Simulation summary

* wurtzite AlN [P63mc], vacancy–silicon complex (VAl–SiAl), charge -1, spin 1/2, about C1 symmetry, nucleus: N with 4 Al at 1.89 to 1.90 Å, 2.9 Å from the atom with the most spin: PBEsol on HSE06 geometries ¹⁴N Fermi contact hyperfine constant 3.07 MHz, nitrogen-14 anisotropic hyperfine parameter (A∥ − a)/2 1.93 MHz, C_Q(¹⁴N) 0.06 MHz, ∫(ρ↑ − ρ↓) dV over the atom's Voronoi cell 0.036 electrons